Computed values

Task: estimate the PBEsol on r2SCAN+rVV10 geometries result for a slab model of the orthorhombic Pca21 HfO2 (001) surface (free-standing, 3 cation layers) (polar c axis, 26 Å² surface cell with 2 H2O adsorbed per face and 1 H⁺ moved from the P+ face to the P− face) (remark: not checked against measurements; the bare film is only metastable).
Answer: energy change from the bare film (per cell, taking up H2O, negative if favorable) -8.487 eV

Q: What does HSE06 on r2SCAN+rVV10 geometries give for a substrate-free ZrO2 film 6 cation layers thick, cut parallel to the (100) plane of the antipolar Pbca crystal (Miller indices referred to a 10.1 × 5.3 × 5.1 Å cell, 1 H2O adsorbed per 27 Å² surface cell on each side) (remark: the same calculation in r2SCAN+rVV10 missed its lab check; the bare film is only metastable)?
A: The energy change from the bare film (per H2O taken up, negative if favorable) is -1.659 eV.

Task: estimate the r2SCAN+rVV10 result for a free-standing (101) film of 8 cation layers cut from polar orthorhombic (Pca21) Hf0.5Zr0.5O2 (polar axis c, Hf and Zr in alternate planes, with 1 × (NH2⁻ added on the positive face and H⁺ added on the negative face) per 37 Å² cell) (remark: not checked against measurements; the bare film is only metastable).
Answer: energy change from the bare film (per pair of charges put on the faces, taking up NH3, negative if favorable) -2.740 eV